Calculated properties

## orthorhombic SnSrS$_{3}$ [Cmcm, No. 63]
PBEsol results
remark: without LO-TO splitting
highest phonon wavenumber at q = 0 (without LO–TO splitting): 329 cm-1

## tetragonal RhTa [P4/nmm, No. 129]
PBEsol results
mean atomic volume: 16 Å3/atom

## Sc2FeCo3 [R-3m], +0.8% biaxial strain in the (0001) plane
PBEsol results
unit cell dimension a: 4.913 Å
ρ$_{calc}$: 6.760 g/cm3
mean NN distance: 2.493 Å
distance from iron to the closest atom in its first coordination shell: 2.367 Å
maximum first-shell Fe–neighbour separation r$_{max}$: 2.367 Å
lattice strain Δd/d$_{0}$ of the (0001) planes: -0.349 %

## Ca2MoAgO6 [C2/m]
r2SCAN results
ρ$_{calc}$: 4.845 g/cm3
mean NN distance: 2.008 Å
unit cell dimension a: 10.06 Å
lattice constant b: 5.464 Å
c: 5.384 Å
angle β between the conventional lattice vectors a and c: 118.3 degrees

## orthorhombic C$_{5}$BCl$_{2}$MnO$_{5}$ [Fdd2, No. 43]
r²SCAN0 results
computed VBM–CBM gap: 6.1 eV

## orthorhombic CdZn$_{2}$O$_{3}$ [Cmc2$_{1}$, No. 36]
SevenNet-0+D3(BJ) (machine-learned potential) results
remark: without LO-TO splitting
highest phonon wavenumber at q = 0 (without LO–TO splitting): 517 cm-1

## Zn2LaBiO6 [R-3]
MACE-MPA-0+D3(BJ) (machine-learned potential) results
remark: without LO-TO splitting
highest phonon wavenumber at q = 0 (without LO–TO splitting): 606 cm-1

## Co2Pt2Cu [Imm2]
PBEsol results
net magnetization: 0.8 μ_B/atom

## Y3RuGa3Ge2 [P-62m]
HSE06 results
computed VBM–CBM gap: 0.0 eV

## orthorhombic VAsSiO [Pmma, No. 51]
PBEsol results
mean atomic volume: 13 Å3/atom

## PoSe2 [R-3m], +1% uniaxial strain along [1-100]
r²SCAN+rVV10 results
mean atomic volume: 30 Å3/atom

## cubic SnCuAu$_{2}$ [Fm-3m, No. 225]
AM05 results
mean atomic volume: 17 Å3/atom